Computed values

C10H11ClO2 (P-1, #2) / r2SCAN+rVV10 / Bader partial charge averaged over C sites 0.19 e / Bader partial charge averaged over H sites 0.07 e / Bader partial charge averaged over O sites -1.18 e / Bader partial charge averaged over Cl sites -0.31 e
WNb2O6 (P42/mnm, #136) / r2SCAN+U shifted to the HSE06 gap / long-wavelength refractive index 3.36 / optical dielectric constant 11.3 / real part of the complex refractive index at 589 nm 2.60 / static electronic birefringence 0.798 / birefringence at 589 nm 0.439 / photon energy hν at the 1 per micron onset of direct absorption 0.89 eV
CuMg2 (Fddd, #70) / r2SCAN / stiffness coefficient c44 21.7 GPa / stiffness coefficient c55 22.3 GPa / stiffness coefficient c66 39.2 GPa
Ni3Y4Ge (Pmm2, #25) / r2SCAN / lightness (L*) 80 / a* value -1 / colour coordinate b* 5 / C* 6
In2ZnTi9 (P4/mmm, #123) / r2SCAN / ωp 2.62 eV / Fermi-surface rms average of vF 2.76 ×10⁵ m/s / ρλ 22.0 ×10⁻¹⁶ Ω m² / smallest principal plasma frequency 2.36 eV / maximum plasma frequency 2.75 eV / resistivity–mean free path product along the best axis 20.1 ×10⁻¹⁶ Ω m²
PtPd2Nb2 (Immm, #71) / r2SCAN / resistivity–mean free path product along the worst axis 18.8 ×10⁻¹⁶ Ω m²
BiAu3Pd4 (I4/mmm, #139) / r2SCAN / formation energy -0.2 eV per atom
C14H14F3NO2 (P-1) / HSE06 / theoretical minimum direct energy gap 5.29 eV / theoretical band gap including spin-orbit coupling 5.29 eV